reaction SiH3N(CH3)2* → N(CH3)2* + SiH3* on Ru/Si-terminated CsCl-type RuSi(110) precovered with 12.3 F per nm², 0.97 nm² cell
functional: optB88-vdW//rev-vdW-DF2
remark: the same calculation in rev-vdW-DF2 missed its lab check on clean surfaces' barriers; the surface itself rearranges; the layer rearranges into a lower form than its reference; an adsorbed state may be short-lived; it may split as it lands; the layer has a lower arrangement that the search missed; counts from the reactant's rearranged layer; the top may be too high, as its layer is in a higher form than the reactant's; may include a further rebuilding of the surface; only an estimate, as no saddle converged
energy barrier for the surface reaction from the adsorbed initial state: 6.14 eV

melt-quenched amorphous InGaZnO4 (quench rate 270 K/ps), Ga atom (bonded to 5 O; 3.35 Å from the defect) at interstitial H (charge +1; as a hydroxyl; nearest metals Ga at 2.4 Å, Zn at 2.5 Å, Ga at 3.2 Å, Ga at 3.3 Å and In at 3.4 Å)
functional: DFT (r2SCAN)
remark: not checked against measurements; a learned potential made the glass; without the cell's charged background, about 0.2 eV higher per unit of positive charge; with the core hole its sign may differ
initial-state gallium 1s core-electron binding energy minus its mean value in the film without defects: 0.02 eV
Ga 1s binding energy shift without final-state effects, relative to the same atom in the absence of the defect: 0.06 eV

intermediate in the aqueous cleavage of the Ge-Ge bond of GeH3-GeH3 (a cluster model of germanium) by water (helped by H3PO4), 3 further explicit waters, etchant at 1 mol/L, direct path with no adduct; at this point: with the bond broken and a new group on the center
functional: B3LYP-D4/C-PCM
Ge(central)–Ge(leaving) bond length: 5.181 Å
Ge–O distance to the incoming group: 1.855 Å
∠(new bond, bond to LG): 25 degrees

substitutionally F-doped MgZnO2 (Pmc21, 3.12% of O sites, 1.3×10²¹ cm⁻³), ordered alloy, periodic array of neutral dopants, site beside 2 Mg and 2 Zn, at the undoped r2SCAN lattice, site symmetry m, no spin-orbit coupling
functional: DFT (r2SCAN)
remark: not checked against measurements; another form is close in energy, and other methods may prefer it
zone-folding-corrected Fermi velocity ratio vF(doped)/vF(undoped band): 0.98
spectral weight of the unfolded band at the Fermi surface: 97 %
F-projected weight of the band at EF: 1.5 %
projected weight of the undoped band on the atom to be replaced, at the Fermi surface: 2.1 %